Simulation summary

| Crystal | Symmetry | Case | Functional | Remark | Computed energy gap [eV] | experiment |
|---|---|---|---|---|---|---|
| intermetallic Pt3Au | Pm-3m | - | LAK | - | 0.0 | - |
| Rb2TiCl5 (rubidium titanium chloride) | P4/mmm | - | PBEsol | - | 0.0 | - |
| Cr3Sn | Pm-3n | - | HSE06 | - | 0.0 | - |
| LaVN2 (lanthanum vanadium nitride) | P4/mmm | - | HSE06 | - | 0.0 | - |
| intermetallic Cu6TiIn | P21/m | SL with (m, n) = (2, 2) | r2SCAN | - | 0.0 | - |
| CdHgO2 (cadmium mercury oxide) | Pmma | SL with (m, n) = (1, 1) | mBEEF | - | 0.0 | - |
| Ge2SeTe | - | sheet, two layers, parallel, Se over Ge | rev-vdW-DF2 | - | 0.0 | - |
| Nb5RuSiGe | P-4m2 | 2 + 2 superlattice | PBEsol | - | 0.0 | - |
| Ti2PSe2 | - | two-dimensional crystal, parallel-stacked bilayer, Se on top of Ti | TM | - | 0.0 | - |
| GeS2 | I-42d | - | rSCAN | - | 2.9 | GeS2 (phase not stated): band gap 3.4 eV |
| YLuAg2Te4 (yttrium lutetium silver telluride) | P-3m1 | SL with (m, n) = (2, 2) | B1WC | - | 1.3 | - |
| SbInO3 | R3c | - | HSE06 | doubtful | 4.1 | - |